When the BiIrS(100) surface [No. 29] (9.2 Å slab) is calculated with HSE06, the computed minimum vertical band gap is 0.491 eV. We ran r²SCAN on the (010) surface of Mn5FeCo6 [Cmmm] (11.9 Å film) and found that its specific surface energy is 2.4 J/m2. We ran PET-OMAD-S (machine-learned potential) on ZnTi$_3$N [No. 194] and found that its elastic stiffness c44 is 44.62 GPa, its Poisson's ratio (Voigt–Reuss–Hill average) is 0.287, its longitudinal sound velocity v$_l$ (polycrystalline) is 6.374 km/s, its isotropic aggregate V$_S$ is 3.481 km/s and its elastic-constant Debye temperature T$_D$ is 487.3 K. We ran HSE06 on a neutral In-on-Al antisite (In$_{\mathrm{Al}}$) (site 1 of 2) in Al$_3$GaIn$_4$Sb$_8$ [No. 42] (32-atom host supercell, chemical potentials taken from the elemental phases) (remark: doubtful: it includes the strain energy of another functional's geometry) and found that its defect formation energy is 0.1 eV. When RhBiBr$_6$ [No. 5] is calculated with r²SCAN+rVV10, the electron band mass is 1.54 m_e. When the (11-20) surface of Y3Sb2S [P-3m1] (12.5 Å film) is calculated with HSE12s, the mean density of states in a window of roughly ±0.2 eV centred on E$_F$ is 0.298 states/eV per atom. We ran r²SCAN+rVV10 on a sheet of Ge2Bi2S5 [P-3m1] (2 layers) and found that its IP is 5.8 eV. We ran PBEsol on the ZnIrLa(010) surface [No. 62] (8.3 Å slab) and found that its mean density of states in a window of roughly ±0.2 eV centred on E$_F$ is 0.408 states/eV per atom. When a neutral vacant O site (Va$_{\mathrm{O}}$) (site 5 of 5) in Fe$_4$CaSr$_3$O$_{12}$ [No. 38] (40-atom host supercell, chemical potentials taken from the elemental phases) is calculated with r²SCAN+rVV10 (remark: doubtful: it includes the strain energy of another functional's geometry), the defect formation energy is 1.9 eV. When the Sc$_2$SbS(11-20) surface [No. 160] (7.4 Å slab) is calculated with PBEsol, the E$_{vac}$ − E$_F$ is 3.8 eV. When a Sc dopant on an Y site (Sc$_{\mathrm{Y}}$) in Pd$_9$Y$_2$Te [No. 123] (substituted fraction x = 1/4) is calculated with r²SCAN, the a is 4.061 Å, the unit-cell edge length c is 12.23 Å, the average distance from the dopant site to its 12 nearest neighbors is 2.840 Å and the relative change in volume per atom is -1.083 %. We ran r²SCAN on a P dopant on a Te site (P$_{\mathrm{Te}}$) in a sheet of GeTiTe$_3$ (substituted fraction x = 1/24) (remark: doubtful: the cells may be in different spin or electronic states, so their differences needn't come from the stated change) and found that its E$_{vac}$ − E$_F$ is 4.6 eV.